Calculated properties

| compound | symmetry | functional | cell volume per atom [Å³ per atom] |
|---|---|---|---|
| tetragonal InGaAs2 | P-4m2, tetragonal | PET-MAD-S 1.6 (machine-learned potential) | 25.6 |
| monoclinic In4Al2P2SbAs3 | Pm, monoclinic | r2SCAN | 26.6 |
| Pb7Se6Te | C2/m | HSE06 | 30.1 |
| tetragonal PtCu8 | I4/mmm, tetragonal | PET-MAD-S 1.6 (machine-learned potential) | 12.0 |
| Mg8Si3Ge | Pm-3m | vdW-DF | 22.3 |
| VCo2NiSi5 | P3m1 | PBEsol | 12.8 |
| triclinic CoCuAu4Sn8 | P-1, triclinic | SevenNet-0 (machine-learned potential) | 22.8 |
| tetragonal CoIrPt2Si2 | P-4m2, tetragonal | SOGGA11 | 14.0 |
| monoclinic NaAuPbSe2 | P2/c, monoclinic | HSE06 | 28.1 |
| tetragonal Rh2NiInB | P4/mmm, tetragonal | HSE06 | 13.0 |
| monoclinic Cu2NiAg3Al2 | Pm, monoclinic | MACE-MPA-0 (machine-learned potential) | 14.7 |
| monoclinic CoFePtNi | P2/m, monoclinic | PET-OMat-S (machine-learned potential) | 12.5 |